DFT results

CCSD(T) (PySCF, basis: cc-pV(T+d)Z) gives H3Si-SiH3 bond activation by insertion of AlCl an insertion barrier height of 141.18 kJ mol⁻¹.
HSE06 (CP2K, on relaxed structures, arrangements: 3) predicts that Sb hopping along Si⁰-Si³⁺-O at a Si(001)/SiO2 interface, model B (entry 5: Si-Si 2.34 Å, Si-O-Si 137°) at +0.4% strain has a final-state energy relative to the initial state of the hop of 0.790 eV.
r²SCAN (our DFT code, on VASP's structure, cells: 2, spin orbit: False) gives In_Si at the a-Ti0.33(Si,Ge)0.67/Si0.5Ge0.5 contact (sample 4, plane 2, site 1, neighbours: 1 Ge, 3 Si) a segregation energy relative to the bulk of -1.03 eV and a ΔΦBn of 0.219 eV.
PET-MAD (a learned potential) gives the O-doped Mo Σ3(111) grain boundary (interstitial site 1, 2-fold supercell) a grain boundary segregation energy per defect of -2.14 eV and a grain-boundary free volume of 0.315 angstrom.
the mean of r²SCAN and BEEF-vdW predicts that oxygen chemisorbed on a one-atom-thick tungsten overlayer on the (110) face of molybdenum has an O adsorption energy at 1/4 ML coverage of -4.09 eV, a differential O adsorption energy from 1/4 to 1/2 ML of -4.02 eV, an E_ads(O) from 1/2 to 1 ML of -3.52 eV, a change in surface work function upon adsorption of 1/4 ML of -0.08 eV, a perpendicular stretch frequency ν⊥ of O adatoms at 1/4 ML of 506 cm⁻¹ and a swap energy of the two topmost layers of the oxygen-covered surface of -0.12 eV atom⁻¹.
HSE06 (VASP, on relaxed structures, repeats: 2x1x1, spin orbit: False) gives an atom of arsenic moving across linkage 32 (Si²⁺-O-Si⁴⁺, bond angle of 157 degrees) in model A of the interface between Si(110) and SiO2 an Em of 1.35 eV.
HSE06 hybrid DFT gives the O–Si⁴⁺–O pathway for oxygen migration around site 23 of the SiO2/Si(110) interface (model A, Si–O–Si bridge angles of 142° and 121°) an Em of 1.43 eV.
LDA (CP2K, unrelaxed, basis: double-ζ polarised, grid ry: 600, mesh ang: 28, reach ang: 12, transmission mesh ang: 130) predicts that the Cu Σ13(510) grain boundary has an area-specific resistance of 0.11 fΩ m².
HSE06 (CP2K, on relaxed structures, auxiliary basis: admm-tz2p) gives Na migration in the +1 charge state along O-Si⁴⁺-O at the Si(001)/SiO2 interface under -1.5% strain (model B, around site 15, Si-O-Si angles 143° and 135°) an Em of 0.0300 eV.
LDA (SIESTA, unrelaxed, basis: double-ζ polarised, grid ry: 400, mesh ang: 28, reach ang: 12, transmission mesh ang: 130) gives the clean Σ5(310) Mo GB an area-specific resistance of 0.614 fΩ m².
r2SCAN meta-GGA gives B-doped a-Ti0.50Si0.50/Si contact sample 7 (dopant on Si site 3, layer 1, coordination: 4 Ti + 2 Si) a change in volume relative to the undoped structure of -8.24 Å^3, a post-dopant-removal residual energy of 0.0013 eV and a magnitude of the volume change remaining once the dopant is removed of 0.021 Å^3.
r²SCAN (VASP, on a learned potential's structure, cutoff ev: 450, mesh ang: 32, semicore: True) gives the C-doped Mo Σ3(111) grain boundary (interstitial site 1, 2-fold supercell) a grain boundary segregation energy per defect of -2.39 eV.
r2SCAN meta-GGA gives the Al-doped a-Ti0.33(Si,Ge)0.67/Si0.5Ge0.5 contact (sample 3, dopant on Ge site 6 of the film, next to 3 Ti, 1 Ge and 2 Si) a change in volume relative to the undoped structure of -1.38 Å^3, a post-dopant-removal residual energy of 0.00025 eV and a magnitude of the volume change remaining once the dopant is removed of 0.12 Å^3.
PET-MAD (a learned potential) gives a (11-22) grain boundary in ruthenium doped interstitially with sulfur at position 2 a grain boundary segregation energy per defect of 0.75 eV and a grain-boundary free volume of 0.876 angstrom.
r²SCAN (our DFT code) predicts that O on Al–Pd–Al(111) under +2% strain has an E_ads(O) from 1/2 to 1 ML of -5.77 eV.
CCSD(T) at the basis limit gives the reaction of HF with (H3SiO)3Si-OSiH3 an activation energy Ea of 0.874 eV and a ΔE_rxn of -0.152 eV.